[HSE] ZnSiSbAs (C2, no. 5), SL with (m, n) = (3, 3): average distance from As to its 4 nearest neighbors = 2.449 Å, average distance from Sb to its 4 nearest neighbors = 2.586 Å
[HSE] B4SbAsP2 (Pm, no. 6), SL with (m, n) = (2, 2): average distance from As to its 4 nearest neighbors = 2.096 Å, average distance from Sb to its 4 nearest neighbors = 2.198 Å